Pt2NiZn in Pmmm, spins alternating (100) planes
functional: PBEsol
net spin moment: 0.00 μB per atom

HfSe3 in P21/m, -0.75% uniaxial strain along [010]
functional: rev-vdW-DF2
volume per atom: 23.3 Å³ per atom

GeZr3 in Pm-3n
functional: optB88-vdW
DOS within ~0.2 eV of EF: 1.358 states/eV per atom

TiNi4Zn2Ge in Immm
functional: PBEsol
longitudinal acoustic velocity (polycrystalline average): 5.372 km/s
speed of sound (shear waves, polycrystal): 2.491 km/s
Debye temperature (elastic): 364.6 K

FeNi2Pt3 in P1, chemically ordered, P1
functional: r2SCAN
heat of formation: -0.18 eV per atom

CdSeSnTe in P21/m
functional: r2SCAN+rVV10
remark: doubtful: it includes the strain energy of another functional's geometry
heat of formation: -0.41 eV per atom

CLa2NNi4Sb2 in C2/m, uniaxial strain ε = +0.75% along [010]
functional: HSE06
DOS within ~0.2 eV of EF: 0.388 states/eV per atom
E_strained − E_unstrained: 0.345 meV atom⁻¹
uniaxial stress σ (positive in tension): 0.926 GPa

CIN in R3m, pressurized to 4 GPa
functional: LDA
volume per atom: 18.7 Å³ per atom

ε-Fe3N, moments alternating up-down-up-down
functional: r2SCAN
net spin moment: 0.00 μB per atom
experiment: Fe3N (ε, P6322): saturation moment per atom = 1.49 μB (298 K)

La2Mo4O15 in P21/c, +0.5% biaxial strain in the (001) plane
functional: MACE-MPA-0 (machine-learned potential)
volume per atom: 15.5 Å³ per atom

MgSi2SrZn in I-4
functional: PET-OMat-S (machine-learned potential)
bulk modulus: 53 GPa

FeH6Pb2 in Fm-3m
functional: PET-OMat-S (machine-learned potential)
lowest Γ-point phonon frequency excluding acoustic modes (imaginary reported as negative): 58.03 1/cm

Ge3Y4 in I-43d, pressurized to 1.5 GPa
functional: PBEsol
volume per atom: 23.4 Å³ per atom

CrIr5Sc6 in Immm, pressurized to 6 GPa
functional: r2SCAN
cell length a: 4.513 Å
b-axis lattice constant: 6.417 Å
unit-cell parameter c: 13.57 Å
theoretical density: 10.84 g/cm^3
average nearest-neighbor distance: 2.755 Å
distance from iridium to the closest atom in its first coordination shell: 2.744 Å

Br3CsMn in P63/mmc, (0001) plane strained biaxially by +1%
functional: PET-OMat-S (machine-learned potential)
remark: not the ground state
E_strained − E_unstrained: 0.520 meV atom⁻¹
average of the two in-plane principal stresses (tension taken as positive): 0.232 GPa

La2STe2 in R-3m, (0001) biaxial strain, ε∥ = +3%, ε⊥ = 0
functional: TASK
theoretical band gap Eg: 2.29 eV

LiSe in P63/mmc
functional: HSE06
theoretical band gap Eg: 1.10 eV

Co2KS2 in I4/mmm
functional: PBEsol
remark: doubtful: it relaxed to a cell whose proportions differ from the given one's by over 8%
DOS within ~0.2 eV of EF: 0.762 states/eV per atom
spin polarization near the Fermi level: 39.31 %
maximum atom-resolved spin moment: 0.717 μ_B

Co2RuTa in P4/mmm, uniaxial strain ε = -1.2% along [100]
functional: PBEsol
volume per atom: 12.5 Å³ per atom

LaMnGe in Pmmn, spins 90° spiral
functional: LDA
net spin moment: 0.00 μB per atom

As2Zn in I4122
functional: LDA
heat of formation: -0.05 eV per atom
experiment: As2Zn (P21/c): formation enthalpy = -0.144 eV/atom (single crystal, 298.15 K)

AlFeO3 in R-3c
functional: rigid-ion Morse (force field)
elastic stiffness coefficient c44: 97.36 GPa
polycrystalline Poisson's ratio ν (Hill average): 0.288
longitudinal acoustic velocity (polycrystalline average): 8.556 km/s
speed of sound (shear waves, polycrystal): 4.672 km/s
Debye temperature (elastic): 735.1 K

GeMg6O8 in Fm-3m
functional: PBEsol
remark: without LO-TO splitting
maximum zone-center phonon frequency (no LO-TO splitting): 602 1/cm

BaIn4IrRh2 in R-3m, (11-20) plane strained biaxially by +4.5%
functional: v2-sregTM
DOS within ~0.2 eV of EF: 0.574 states/eV per atom

CoCu4In in F-43m, (001) plane strained biaxially by +1.6%
functional: r2SCAN
remark: doubtful: the average over energy may be far from the value at the Fermi level itself, and can even change the other way
DOS within ~0.2 eV of EF: 0.822 states/eV per atom

Be5Fe in F-43m, uniaxial strain ε = +1.5% along [001]
functional: LDA
E_strained − E_unstrained: 1.346 meV atom⁻¹
uniaxial stress σ (positive in tension): 3.911 GPa

AlMo in C2/m
functional: vdW-DF
volume per atom: 16.0 Å³ per atom

PSbSiZn in Cc
functional: PBEsol
remark: without LO-TO splitting
maximum zone-center phonon frequency (no LO-TO splitting): 458 1/cm

Mn3FeAl4 in P4/mmm, -3% uniaxial strain along [001]
functional: PBEsol
cell length a: 2.866 Å
unit-cell parameter c: 11.82 Å
theoretical density: 5.619 g/cm^3
average nearest-neighbor distance: 2.491 Å
distance from iron to the closest atom in its first coordination shell: 2.434 Å
longest Fe–neighbour distance in the first coordination sphere: 2.434 Å

NbNiGe in Pnma, -2% biaxial strain in the (001) plane
functional: r2SCAN
cell length a: 6.168 Å
b-axis lattice constant: 3.679 Å
unit-cell parameter c: 7.314 Å
theoretical density: 8.972 g/cm^3
average nearest-neighbor distance: 2.438 Å
distance from niobium to the closest atom in its first coordination shell: 2.654 Å

B2In2N5Sc in R3m
functional: LAK
remark: doubtful
hole conductivity effective mass (directional harmonic mean): 0.671 mₑ

AsAu2LaSb in P4/nmm, with the lattice vectors of LaPd2SbAs
functional: r2SCAN
remark: doubtful
DOS within ~0.2 eV of EF: 0.227 states/eV per atom